We ran DFT (PBEsol) on trigonal PdAu3In6 (P3m1) and found that its ΔHf is -0.29 eV/atom. We ran PET-MAD-S 1.6 (machine-learned potential) on tetragonal Ga5As2Sb3 (I-4m2) and found that its ΔHf is -0.30 eV/atom. We ran PET-OMAD-S (machine-learned potential) on Ti5Ir (P4/mmm) and found that its ΔHf is -0.31 eV/atom. When cubic Ba4AsS3 (Pm-3m) is calculated with DFT (PBEsol), the ΔHf is -1.77 eV/atom. We ran DFT (PBEsol) on rhombohedral Ga6AsSb5 (R3) and found that its ΔHf is -0.13 eV/atom. When TaSiGe (P3112) is calculated with PET-OMat-S (machine-learned potential), the ΔHf is -0.32 eV/atom. We ran DFT (r2SCAN) on monoclinic La2FeRu2Ni (C2/m) and found that its ΔHf is -0.17 eV/atom. We ran DFT (LDA) on monoclinic Mg2PbZnTe4 (Pm) (remark: doubtful: it includes the strain energy of another functional's geometry) and found that its ΔHf is -0.48 eV/atom.